Computed values

| Crystal | Space group | Functional | Result | experiment |
|---|---|---|---|---|
| NiAs-type NiBi | P63/mmc | DFT-r2SCAN | ρ 11.56 g/cm3; cohesive energy 3.44 eV/atom; Fermi-level density of states 0.63 per eV per atom | - |
| WAl₁₂ | Im-3, #204 | DFT-r2SCAN | ρ 3.93 g/cm3; energy relative to the most stable decomposition products 17 meV/atom; cohesive energy 3.99 eV/atom; Fermi-level density of states 0.27 per eV per atom | density = 3.88 g/cm³ (cubic) |
| Sr₂CaP₂ | Cmc2₁, #36 | r²SCAN+rVV10 | ρ 3.10 g/cm3; energy relative to the most stable decomposition products 23 meV/atom; cohesive energy 3.93 eV/atom | - |
| HfZr₂N | Cmc2₁, #36 | DFT-r2SCAN | ρ 8.70 g/cm3; energy relative to the most stable decomposition products 16 meV/atom; cohesive energy 6.68 eV/atom; Fermi-level density of states 0.60 per eV per atom | - |